Simulation summary

Crystal; Symmetry; Functional; Formation energy [eV per atom]; lab value
SnBeAg₂Te₄; I-4; r²SCAN; -0.24; -
n = 3 Ruddlesden-Popper Ti₃Ca₄O₁₀; -; HSE06; -3.24; formation enthalpy -5671.8 kJ/mol (orthorhombic, 298 K)
pyrite-type PtN₂; -; r2SCAN+rVV10; 0.27; -
PdTbGe; Imm2; r²SCAN; -1.06; -
In₃Rh₄Ti; I4/mmm; r²SCAN; -0.64; -
Be2C; Fm-3m; r²SCAN; -0.29; formation enthalpy -117.2 kJ/mol (298 K)
PtZn₁₅O₁₂S₄; Cm; r²SCAN; -1.31; -
ZnBeC₈O₈N₁₂H₂₀Cl₄; P-1; HSE06+D3; -0.73; -
Ag₅Li₈; I-43m; r²SCAN; -0.15; -
VCa₅O₆; C2/m; r2SCAN+rVV10; -3.10; -
Pt₅MnSi; P4/mmm; r²SCAN; -0.63; -
AlZn₃Sr₄; Pmm2; r²SCAN; -0.20; -